First-principles data

AlClI_ads → AlCl_ads + I_ads on aluminum-terminated Ni2Al3(10-11) by rev-vdW-DF2 => aluminum-iodine distance in the activated complex (bond being broken) 3.02 Å, transition-state imaginary-mode wavenumber with immobile slab atoms, sign dropped 20 cm⁻¹, Q_ads^TS (Bader, net) -0.65 e, ΔZPE‡ (forward) 0.00 eV
indium zinc oxide (amorphous, 5 In per 1 Zn), O atom (bonded to 2 In and 1 Zn; to 3 In and 1 Zn without the defect; 2.75 Å from the defect) at an O vacancy (charge +2; the missing O was bonded to 3 In; nearest metals In at 2.3 Å, In at 2.4 Å, In at 2.4 Å, In at 3.2 Å and In at 3.5 Å) by r2SCAN meta-GGA (remark: not checked against measurements; a learned potential made the glass; without the cell's charged background, about 0.2 eV higher per unit of positive charge; with the core hole its sign may differ) => initial-state chemical shift of the O 1s binding energy from its mean in the defect-free film 0.05 eV, initial-state O 1s core-level binding energy shift relative to the same atom in the defect-free structure 0.23 eV